formula	space group	theory	result
CaCoGa6 intermetallic	P4/mmm	r2SCAN	N_3d(EF) of Ca in states/(eV·Ca atom) 0.24; N_3d(EF) of Co in states/(eV·Co atom) 0.78; N_4s(EF) of Ga in states/(eV·Ga atom) 0.031; N_4p(EF) of Ga in states/(eV·Ga atom) 0.24
V5W2Cr intermetallic	I4/mmm	r2SCAN	N_3d(EF) of V in states/(eV·V atom) 1.08; N_5d(EF) of W in states/(eV·W atom) 0.44; N_3d(EF) of Cr in states/(eV·Cr atom) 1.05
Ba2PdO4 (barium palladium oxide)	I4/mmm	r2SCAN	N_5d(EF) of Ba in states/(eV·Ba atom) 0.049; N_4d(EF) of Pd in states/(eV·Pd atom) 1.32; N_2p(EF) of O in states/(eV·O atom) 0.50
CaY3In4 intermetallic	R-3m	r2SCAN	N_3d(EF) of Ca in states/(eV·Ca atom) 0.43; N_4d(EF) of Y in states/(eV·Y atom) 0.72; N_5s(EF) of In in states/(eV·In atom) 0.053; N_5p(EF) of In in states/(eV·In atom) 0.24